GGA-PBEsol gives WSnPt₂S₈ (C2/m, #12) a formation energy of -0.4 eV per atom.

r2SCAN+rVV10 gives Y₂RuPt₃Si₄ (P4̄m2, #115) a formation energy of -1.2 eV per atom.

MACE-MPA-0 (machine-learned potential) predicts that Ga3Al2SbN3As3 (P31m) has a formation energy of -0.1 eV per atom.

r²SCAN gives Ni₂Pd₂Au₃In₂ (P1, #1) (ordered variant in P1) a formation energy of -0.2 eV per atom.

r2SCAN+D3(BJ) gives HSbTe₂ (C2/m, #12) a formation energy of 0.0 eV per atom.

LDA gives La₁₂Zn₃Al (P4/mmm, #123) (remark: doubtful: it includes the strain energy of another functional's geometry) a formation energy of -0.1 eV per atom.

vdW-DF-cx gives MnNi₃Te₂Se₂ (Cmm2, #35) (remark: doubtful: it includes the strain energy of another functional's geometry) a formation energy of -0.2 eV per atom.

SevenNet-0 (machine-learned potential) predicts that 9R-barium germanate has a formation energy of -2.2 eV per atom.

r2SCAN+D3(BJ) gives HfTiZr₂S₈ (C2, #5) a formation energy of -1.8 eV per atom.

optB86b-vdW predicts that Nb3WCo2Si4 (C2) has a formation energy of -0.6 eV per atom.

LDA gives TaNb₂Se₆H₃ (Cc, #9) (remark: doubtful: it includes the strain energy of another functional's geometry) a formation energy of -0.9 eV per atom.

GGA-PBEsol gives Hf3SiO (Cmcm) a formation energy of -1.5 eV per atom.

rev-vdW-DF2 predicts that Hf3SSe3Te2 (P3m1) has a formation energy of -1.2 eV per atom.

vdW-DF predicts that Au₃PSe₄ (I4̄2m, #121) has a formation energy of 0.2 eV per atom.

GGA-PBEsol gives Ti₆O (P3̄1m, #162) a formation energy of -0.9 eV per atom.

PET-OMat-S (machine-learned potential) gives Y2MnS4 (Fd-3m) a formation energy of -1.7 eV per atom.

GGA-PBEsol gives CaPtSi₃ (Cmmm, #65) a formation energy of -0.6 eV per atom.

HSE predicts that MgLi₂SnS₄ (I4̄2m, #121) (remark: doubtful: it includes the strain energy of another functional's geometry) has a formation energy of -1.1 eV per atom.

PET-OMat-S (machine-learned potential) predicts that LaCoInGaBi (P1, #1) has a formation energy of -0.3 eV per atom.

r²SCAN predicts that FeCo (R3̄m, #166) (remark: doubtful: it relaxed to a cell whose proportions differ from the given one's by over 8%) has a formation energy of 0.0 eV per atom.

OFR2 predicts that In7P3AsSb3 (Imm2) (remark: doubtful: it includes the strain energy of another functional's geometry) has a formation energy of 0.0 eV per atom.

r²SCAN predicts that chromium(II) selenide (CrSe) (Cmcm, #63) has a formation energy of -0.7 eV per atom.

r²SCAN gives PbSn₂Se₃ (P2₁/m, #11) (remark: doubtful: it includes the strain energy of another functional's geometry) a formation energy of -0.4 eV per atom.

PET-OMat-S (machine-learned potential) predicts that Ti₃ZrBi₂P₂ (P6̄m2, #187) (P3m1 ordered phase, 23% dissimilar pairs) (remark: doubtful: a label or description may not fit the structure that was computed) has a formation energy of -0.8 eV per atom.